Task: estimate the r2SCAN on HSE06 geometries result for a vacancy of O in monoclinic HfO2 (space group P21/c) (charge -2, spin 1, on the O site with 4 Hf at a mean 2.20 Å, about C1 symmetry, nucleus: O with 3 Hf at 2.02 to 2.12 Å, 3.81 Å from the atom with the most spin) (remark: the ground state is unsure).
Answer: ¹⁷O quadrupolar coupling constant C<sub>Q</sub> 0.74 MHz and integrated spin magnetization in the atom's Voronoi volume 0.044 electrons